Computed values

crystal & case & theory & remark & result \\
\hline
SiF/C54-TiSi₂(131) adlayer (Si/Ti-terminated substrate, axes a < b < c) & 1.11 nm² cell & rev-vdW-DF2 & not checked against measurements & mean formation energy per adsorbate (14.5 per nm², against HF(g), SiH4(g) and H2(g)) -1.15 eV; mean formation energy per adsorbate (16.3 per nm², against HF(g), SiH4(g) and H2(g)) -0.92 eV \\
an adlayer of SiH on Mo(111) & 1.2 nm² cell & rev-vdW-DF2 & - & mean formation energy per adsorbate (0.8 per nm², against SiH4(g) and H2(g)) -2.01 eV; mean formation energy per adsorbate (5.8 per nm², against SiH4(g) and H2(g)) -2.34 eV; mean formation energy per adsorbate (9.2 per nm², against SiH4(g) and H2(g)) -1.87 eV; mean formation energy per adsorbate (10.0 per nm², against SiH4(g) and H2(g)) -1.81 eV; mean formation energy per adsorbate (10.8 per nm², against SiH4(g) and H2(g)) -1.70 eV; mean formation energy per adsorbate (11.6 per nm², against SiH4(g) and H2(g)) -1.57 eV \\
adsorbed CHC on the (0001) surface of ruthenium & 1.02 nm² cell & RPBE//rev-vdW-DF2 & lies above a mixture of thinner and denser layers in rev-vdW-DF2 & mean formation energy per adsorbate (8.8 per nm², against CH4(g) and H2(g)) 3.80 eV \\
acac-covered Rh(211) & 1.07 nm² cell, acac: acetylacetonate & r2SCAN+rVV10//rev-vdW-DF2 & not checked against measurements; a forced packing, past saturation; the slab's lower magnetic state isn't used & mean formation energy per adsorbate (5.6 per nm², against CH4(g), H2O(g) and H2(g)) 6.25 eV \\